[DFT-HSE06] AgC2N2H4S [P-1], Cd substituting for Ag, 1 in 6: calculated widest gap near the Fermi level = 1.904 eV, calculated gap between filled and empty levels = 1.038 eV, net spin moment of the cell = 1 μB, largest spin moment on one atom = 0.279 μB
[TM] CsRbHgTe [F-43m, No. 216], neutral Te antisite on the Hg site (Te_Hg), 32-atom supercell (remark: doubtful: the moment doesn't fit the electron count, so bands are partly filled on this k-mesh): net spin moment of the cell = 0.993 μB, largest spin moment on one atom = 0.264 μB
[SevenNet-l3i5 (machine-learned potential)] SrMgSn [Pnma, No. 62]: formation energy = -0.57 eV/atom
[HSE06+D3(BJ)] Ca2SCl2 [R-3m, No. 166], O-on-S substitution (O_S), substitution level 1/7 (remark: doubtful: it includes the strain energy of another functional's geometry): substitution energy = -0.22 eV
[PET-OMat-S (machine-learned potential)] V4CrCo [P4/mmm]: shear modulus (Hill average) = 54.21 GPa, Young's modulus (Hill average) = 148.7 GPa, elastic constant C11 = 280.6 GPa, elastic constant C12 = 163.6 GPa, elastic constant C13 = 139.3 GPa, elastic constant C33 = 284.6 GPa
[DFT-r2SCAN] LaY3O6 [R3, No. 146], neutral O vacancy defect (Vac_O) (site 2 of 2), 30-atom supercell: calculated widest gap near the Fermi level = 2.879 eV, calculated gap between filled and empty levels = 1.415 eV
[PET-OMat-S (machine-learned potential)] CoPd3PtNi4 [Fmm2, No. 42]: shear modulus (Hill average) = 70.07 GPa, Young's modulus (Hill average) = 185.8 GPa, highest zone-centre vibration of the computed cell = 236.4 cm⁻¹, energy of mixing from CoPt4Ni4 and CoPd4Ni4 in the I4/mmm structure = -4.160 meV/atom, Poisson's ratio (Hill average) = 0.326, longitudinal speed of sound in a polycrystal = 4.869 km/s
[rVV10] rocksalt CaO [Fm-3m, No. 225], Te-on-Ca substitution (Te_Ca), substitution level 1/16 (remark: doubtful: the run may have ended in a false, metastable or unconverged electronic or spin state): net spin moment of the cell = 1.999 μB, largest spin moment on one atom = 0.635 μB
[DFT-HSE06] Ni6In2SnSb [Pmm2, No. 25], neutral Ni vacancy defect (Vac_Ni) (next to 2 In, 6 Ni, 2 Sb and 1 Sn), 30-atom supercell: density of states within about 0.4 eV of the Fermi level = 0.380 states/eV per atom
[DFT-HSE06] (100)-oriented In2AlN2As surface [Imm2, No. 44], t_film = 7.3 Å (remark: doubtful: it includes the strain energy of another functional's geometry): surface energy = 0.89 J/m2
[PET-OMat-S (machine-learned potential)] Ca2Zn2AsPH2 [Cm]: shear modulus (Hill average) = 40.66 GPa, Young's modulus (Hill average) = 98.27 GPa, highest zone-centre vibration of the computed cell = 1357 cm⁻¹, energy of mixing from CaZnPH and CaZnAsH in the P63mc structure = 2.036 meV/atom, Poisson's ratio (Hill average) = 0.208, longitudinal speed of sound in a polycrystal = 5.411 km/s
[LDA (VWN)] CdSiP2 [I-42d, No. 122]: calculated band gap = 1.26 eV [observed: band gap = 2.2 eV (chalcopyrite, 298 K)]